Computed values

PBEsol+D3(BJ) run on AlGa2S3 (space group Cm, #8) finished: electron band mass = 0.34 m₀
PBEsol run on NiGeO3 (space group R-3) finished: electron band mass = 1.34 m₀
r2SCAN+rVV10 run on Li2CaHfF8 (space group I-4, #82), Pb_Li (site 2 of 2), 1-in-4 replacement finished: cell spin magnetic moment = 1 μ_B, largest local magnetic moment (spin contribution) = 0.186 μ_B
PBEsol run on Li2TaNbO6 (space group R3, #146), Ti_Ta, 1-in-4 replacement finished: a-axis lattice constant = 5.127 Å, unit-cell edge length c = 13.79 Å, average distance from the dopant site to its 6 nearest neighbors = 1.972 Å, relative change in volume per atom = -0.455 %
PBEsol run on In7As3Sb4 (space group C2/m, #12), Hg_In (next to 1 As and 5 Sb), 1-in-21 replacement finished: substitution energy E_sub = 0.3 eV
PBEsol run on TiCrMnAl (space group F-43m, #216) finished: enthalpy of formation = -0.1 eV per atom
r2SCAN+SOC run on RuPdAs (space group F-43m), (110) surface, 12.1 Å film (remark: doubtful: it includes the strain energy of another functional's geometry) finished: surface energy per unit area = 1.5 J m-2
HSE06+D3 run on PtSSe (space group R-3m) finished: calculated smallest direct gap = 1.498 eV
HSE06 run on LaNi3GaB (space group P-31m, #162), Ni_Ga[0], supercell size: 36 atoms finished: mean density of states in a window of roughly ±0.4 eV centred on E_F = 0.426 states/eV per atom
MS-PBEl run on Os4Sb4TeS3 (space group P1, #1) finished: harmonic mean of the directional hole effective masses = 0.803 m₀
r²SCAN run on NpOSe(100) slab (space group P4/nmm, #129), t_film = 9.5 Å (remark: doubtful) finished: mean density of states in a window of roughly ±0.2 eV centred on E_F = 0.384 states/eV per atom, spin polarisation near the Fermi level = 100 %
HSE06 run on MgCd2Hf3N6 (space group P31m, #157) finished: volume per atom = 13 Å^3/atom
PBEsol run on MoGaO3(001) slab (space group C2/c, #15), t_film = 7.8 Å (remark: not the ground state) finished: surface energy per unit area = 0.5 J m-2
r²SCAN run on Ca2Ag3Au5P4 (space group Pm) (remark: doubtful: the cell and its end members may not have kept one structure) finished: excess enthalpy over a mechanical mixture of P42/mnm CaAg4P2 and P42/mnm CaAu4P2 = -24.64 meV per atom
vdW-DF2 run on IrCu8 (space group I4/mmm, #139) finished: volume per atom = 13 Å^3/atom
HSE06 run on palladium silicide (space group P31m, #157), Li_Si (site 2 of 2), 1-in-9 replacement finished: mean density of states in a window of roughly ±0.4 eV centred on E_F = 0.251 states/eV per atom
r²SCAN run on TiIn3 (space group I4/mmm, #139), v_Ti[0], supercell size: 36 atoms finished: mean radial shift ⟨Δr⟩ of the defect's first neighbours (negative if inward) = -0.031 Å, maximum host-atom displacement = 0.126 Å
DD-PBE0 run on Ba2Se3S (space group P1, #1), P_Se (site 2 of 3), 1-in-18 replacement finished: calculated largest gap near E_F = 1.516 eV, calculated ε(lowest unoccupied) − ε(highest occupied) = 1.516 eV, cell spin magnetic moment = 1 μ_B, largest local magnetic moment (spin contribution) = 0.305 μ_B
sX-LDA run on BaZrN2, (100) slab, thickness of about 10 Å, with substitution of the outermost Ba by Ca finished: E_vac − E_VBM = 3.7 eV
r²SCAN run on Nb3V3Pt2(10-10) slab (space group R32, #155), t_film = 10.1 Å finished: mean density of states in a window of roughly ±0.2 eV centred on E_F = 1.207 states/eV per atom
PBEsol run on SrInAlTe4 (space group P4/nbm) finished: calculated energy band gap = 0.6 eV
PET-OMAD-S (machine-learned potential) run on CaY2ZrP4 (space group P2/m, #10), v_Y[0] (site 1 of 2), vs. pure elements, 32 atoms/cell finished: defect formation enthalpy ΔH_f = 6.4 eV
PBEsol run on SrBiO2Br (space group P21/m), (010) surface, 4.2 Å film finished: surface energy per unit area = 0.4 J m-2
HSE06 run on Mn2HfWO8(010) slab (space group Cmmm, #65), t_film = 7.0 Å (remark: not the ground state) finished: E_vac − E_VBM = 7.9 eV
HSE06 run on TaNbRh6Co6Al2 (space group Imm2, #44) (remark: doubtful: the cell may not be fully relaxed) finished: volume per atom = 13 Å^3/atom
HSE06 run on InGa2AlO6 (space group R-3, #148), v_Al[0], supercell size: 40 atoms finished: calculated largest gap near E_F = 3.233 eV, calculated ε(lowest unoccupied) − ε(highest occupied) = 0.342 eV, cell spin magnetic moment = 3 μ_B, largest local magnetic moment (spin contribution) = 0.359 μ_B
PBEsol run on Ge5Se5S (space group Cm, #8) finished: mean interatomic distance between selenium and its 5 nearest neighbouring atoms = 2.710 Å, mean interatomic distance between sulfur and its 5 nearest neighbouring atoms = 2.633 Å
PBEsol run on Cs2FeF6(11-20) slab (space group P-3m1, #164), t_film = 12.2 Å finished: largest local magnetic moment (spin contribution) = 3.202 μ_B
PET-OMAD-S (machine-learned potential) run on La2PSe (space group C2/c, #15) finished: volume per atom = 27 Å^3/atom
r2SCAN+D3(BJ)-ATM run on Ti2BrI5 (space group Amm2, #38) finished: largest local magnetic moment (spin contribution) = 0.924 μ_B
BEEF-vdW run on Ba2Ag4BiAs3 (space group P-4m2, #115), Ag_i[0], supercell size: 30 atoms finished: mean density of states in a window of roughly ±0.4 eV centred on E_F = 0.231 states/eV per atom
HSE06 run on Cd8S3Se3Te2 (space group Pm, #6), Se_S[0] (site 2 of 2), supercell size: 32 atoms finished: mean radial shift ⟨Δr⟩ of the defect's first neighbours (negative if inward) = 0.087 Å, maximum host-atom displacement = 0.095 Å